Simulation summary

r2SCAN+SOC run on Hf2ZrCN2 in Fmmm, orthorhombic finished: average DOS within approximately ±0.4 eV of the Fermi level = 0.223 states/eV per atom
DFT (PBEsol) run on RuPt in P4/mmm, tetragonal finished: average DOS within approximately ±0.4 eV of the Fermi level = 1.308 states/eV per atom, highest Γ-point phonon frequency of the simulation cell = 222.0 cm⁻¹
r2SCAN+SOC run on BaSrZn2In2 in Cm, monoclinic finished: average DOS within approximately ±0.4 eV of the Fermi level = 0.544 states/eV per atom, mixing energy relative to BaZnIn and SrZnIn in the C2/m structure = 7.941 meV atom⁻¹
TASK run on Ta2Au3 in Fmmm, orthorhombic finished: average DOS within approximately ±0.4 eV of the Fermi level = 0.552 states/eV per atom
DFT (r2SCAN) run on Mg3CdPt4In4 in P-43m, cubic finished: average DOS within approximately ±0.4 eV of the Fermi level = 0.411 states/eV per atom, highest Γ-point phonon frequency of the simulation cell = 239.4 cm⁻¹, mixing energy relative to MgPtIn and CdPtIn in the F-43m structure = -2.167 meV atom⁻¹
hybrid DFT (HSE06) run on Ti5VCN5 in P3m1, trigonal finished: average DOS within approximately ±0.4 eV of the Fermi level = 0.316 states/eV per atom
DFT (PBEsol) run on ordered Ca0.5Sr0.5F in C2/m, monoclinic finished: average DOS within approximately ±0.4 eV of the Fermi level = 0.475 states/eV per atom, highest Γ-point phonon frequency of the simulation cell = 290.7 cm⁻¹
DFT (LDA) run on Si6C4SnGe in Cm, monoclinic finished: average DOS within approximately ±0.4 eV of the Fermi level = 0.136 states/eV per atom, mixing energy relative to Si3C2Sn and Si3C2Ge in the P3m1 structure = 2.420 meV atom⁻¹
TPSS run on Ta3NbMo2C6 in P3m1, trigonal finished: average DOS within approximately ±0.4 eV of the Fermi level = 0.419 states/eV per atom
DFT (LDA) run on Zr5TiSn2 in I4/mmm finished: average DOS within approximately ±0.4 eV of the Fermi level = 1.172 states/eV per atom
DFT (r2SCAN) run on paramontroseite vanadium dioxide, +2% biaxial strain in (001), no Poisson relaxation finished: average DOS within approximately ±0.4 eV of the Fermi level = 0.457 states/eV per atom, spin polarization ratio near the Fermi energy = 99.98 %, maximum local spin moment = 0.944 Bohr magnetons, ΔE vs. the undeformed cell = 6.368 meV atom⁻¹, half-trace of the in-plane stress tensor (compression negative) = 4.904 GPa
DFT (r2SCAN) run on Sc3Co2Zn in P4/mmm finished: average DOS within approximately ±0.4 eV of the Fermi level = 0.504 states/eV per atom, spin polarization ratio near the Fermi energy = 19.42 %, maximum local spin moment = 1.250 Bohr magnetons
r2SCAN+rVV10 run on CrNi2PtN in P4/mmm, tetragonal finished: average DOS within approximately ±0.4 eV of the Fermi level = 0.817 states/eV per atom, spin polarization ratio near the Fermi energy = 6.99 %, maximum local spin moment = 2.759 Bohr magnetons
optB88-vdW run on Y2AgF8 in C2/m, monoclinic, in the La2AgF8 lattice finished: average DOS within approximately ±0.4 eV of the Fermi level = 0.226 states/eV per atom
v2-sregTM run on Sc2MnFeAu8 in I4/mmm, tetragonal finished: average DOS within approximately ±0.4 eV of the Fermi level = 0.491 states/eV per atom, spin polarization ratio near the Fermi energy = -24.49 %, maximum local spin moment = 4.021 Bohr magnetons
DFT (LDA) run on Ta2Sn2S7Se in P3m1, +0.75% uniaxial strain along [11-20] finished: average DOS within approximately ±0.4 eV of the Fermi level = 0.321 states/eV per atom